DFT results

[HSE06-D3(BJ)//r2SCAN+rVV10] α-SiO2 (cristobalite) (101) functionalized with 4.9 NH2 groups per nm², etch step (*O)SiF3 + HF(g) + H2O(g) → *OH + H2O(g) + SiF4(g) (HF breaking the last Si-O back bond, with H2O as the proton's relay; once the site has reacted with 2 HF), 1.63 nm² slab model (remark: the saddle covers only a later part of the step; the surface is metastable, as it has a lower form): theoretical thin-slab bandgap (transition state, surface states included) = 6.06 eV